Simulation summary

HSE06 on r2SCAN geometries run on a-InGaZnO4 cooled at a rate of 270 × 10¹² K/s, O atom (bonded to 1 In and 2 Ga; 3.39 Å from the defect) at interstitial H (charge -1; as a hydroxyl; nearest metals Zn at 2.1 Å, Ga at 2.3 Å, Ga at 2.5 Å, In at 2.9 Å and In at 3.2 Å) (remark: such values missed their lab check; a learned potential made the glass; metals trap two of the electrons, and in HSE06 such forms are almost never as stable as charge +1; includes a lasting rearrangement of the glass) finished: quadrupole coupling C_Q of ¹⁷O = 6.66 MHz